Calculated properties

Within r2SCAN+U fit to orders, mean field, monoclinic Mn3KO6 (No. 8) (transition: Néel) is found to have a mean-field T_N from exchange constants fitted to magnetic orderings of 125 K. Within the learned potential PET-MAD, at its own relaxed structure and not DFT's, Sc2Ta2B5C (R-3m) is found to have a MLIP-relaxed volume of 10.51 Å³ per atom, a formation energy ΔEf with structures relaxed and evaluated by a machine-learned interatomic potential of -0.867 eV/atom and a ΔE_MLIP vs. competing phases (all phases MLIP-relaxed) of 47 meV atom⁻¹. monoclinic MnKO2 (No. 12) was studied in harmonic phonons (r2SCAN+U+rVV10, with PBEsol+U's Born charges), where its softest zone-centre optic mode frequency (r²SCAN+U, negative when imaginary) equals 131 cm^-1, its r2SCAN+U wavenumber of the highest optical mode at Γ excluding the non-analytical term equals 592 cm^-1, its lowest phonon frequency at cell-doubling wave vectors (r2SCAN+U, negative if imaginary) equals 63 cm^-1, its largest imaginary phonon frequency (r2SCAN+U, reported as negative, 0 if none) equals 0 cm^-1, its maximum phonon frequency (r2SCAN+U) equals 673 cm^-1 and its average vibrational frequency from r2SCAN with a Hubbard U correction equals 312 cm^-1. orthorhombic GaCoSc (No. 62) was studied in GGA-PBE, where its atomic volume equals 15.6 Å³ per atom. Within r2SCAN+U, CeBr3 (P63/m) (remark: the magnetic order is undecided) is found to have a magnetic moment of 0.25 μB per atom. triclinic CrCuF6 (No. 2) was studied in HSE, where its calculated energy gap equals 3.08 eV. CaCu2TeBr2 (P-3m1) was studied in HSEsol, where its calculated minimum direct energy gap equals 1.39 eV, its calculated SOC-corrected band gap equals 0.08 eV, its crystallographic density Dx equals 4.72 g/cm^3 and its decomposition energy (negative if stable) equals 2 meV atom⁻¹. Within r²SCAN, ZnFe2TcO6 (R3) is found to have a magnetic moment of 0.70 μB per atom. monoclinic Mo3NbO11 (No. 8) (temperature: 1200) was studied in PET-MAD, by classical dynamics at 300 K, where its linear CTE at room temperature (MD, universal potential) equals 2.9 10⁻⁶/K. tetragonal PtCo7 (No. 123) was studied in r²SCAN, where its magnetic moment equals 1.72 μB per atom. Within r²SCAN, KFe3S6 (I4/mcm) is found to have a crystallographic density Dx of 2.53 g/cm^3, a decomposition energy (negative if stable) of 170 meV atom⁻¹, a crystal binding energy relative to isolated atoms of 3.81 eV/atom and a Fermi-level density of states of 0.74 per eV per atom. Within r²SCAN, rhombohedral PtUGe (No. 160) (remark: the crystal is unstable) is found to have an energy released on reaction with ice of 3.26 eV per molecule.